Within DFT-HSE06, a neutral Se-site vacancy (V_Se) (site 1 of 2) in ordered PbS0.25Se0.75 in Imm2 (32-atom supercell, referenced to the pure elements) (remark: doubtful: it includes the strain energy of another functional's geometry) is found to have a defect formation energy of 2.4 eV.
A neutral Ni-site vacancy (V_Ni) in BaNiCu2 in R3m (32-atom supercell, referenced to the pure elements) was studied in DFT-r2SCAN, where its defect formation energy equals 0.6 eV.
Within SevenNet-l3i5+D3(BJ) (machine-learned potential), a neutral native La interstitial (La_i) in La2H2Cl3I in P3m1 (32-atom supercell, referenced to the pure elements) (remark: doubtful: the cells may differ in a second way, such as a distortion that only some of them made, so their differences needn't come from the stated change) is found to have a defect formation energy of -1.4 eV.
A neutral Y-site vacancy (V_Y) (7-fold site) in Y3NbO7 in C2221 (44-atom supercell, referenced to the pure elements) was studied in WC (remark: doubtful: it includes the strain energy of another functional's geometry), where its defect formation energy equals 13.8 eV.
Within TPSS, a neutral Pb-site vacancy (V_Pb) in lead polonide (PbPo) in Fm-3m (supercell of 32 atoms, under polonium-rich conditions) (remark: doubtful: it includes the strain energy of another functional's geometry) is found to have a defect formation energy of 1.3 eV.
Within BEEF-vdW, a neutral Cu-site vacancy (V_Cu) (next to 4 Ag and 8 Cu) in Ag6Cu5Al in Amm2 (36-atom supercell, referenced to the pure elements) (remark: doubtful: it includes the strain energy of another functional's geometry) is found to have a defect formation energy of 0.5 eV.
The neutral H interstitial (H_i) in Au2Al in I41/amd (supercell of 30 atoms, under gold-rich conditions) was studied in DFT-PBEsol, where its defect formation energy equals 0.7 eV.
Within DFT-HSE06, a neutral C-site vacancy (V_C) (next to 3 Ta and 3 Ti) in Ta2Ti3C5 in R-3m (40-atom supercell, referenced to the pure elements) (remark: doubtful: it includes the strain energy of another functional's geometry) is found to have a defect formation energy of 0.9 eV.
Within DFT-HSE06, neutral antisite Te on the Zn sublattice (Te_Zn) (next to 1 S and 3 Te) in ordered ZnS0.25Te0.75 in Amm2 (32-atom supercell, referenced to the pure elements) is found to have a defect formation energy of 3.0 eV.
Within DFT-r2SCAN, a neutral Ag-site vacancy (V_Ag) (site 2 of 2) in CaAg2TeSe4 in Imma (32-atom supercell, referenced to the pure elements) is found to have a defect formation energy of 0.4 eV.
Neutral antisite S on the Se sublattice (S_Se) (next to 4 Zn) in ordered Cd0.4Zn0.6S0.4Se0.6 in Cm (30-atom supercell, referenced to the pure elements) was studied in MACE-MPA-0 (machine-learned potential), where its defect formation energy equals -0.1 eV.
A neutral As-site vacancy (V_As) in Ti6AuAs2 in P31m (27-atom supercell, referenced to the pure elements) was studied in PET-OMat-S (machine-learned potential), where its defect formation energy equals 3.8 eV.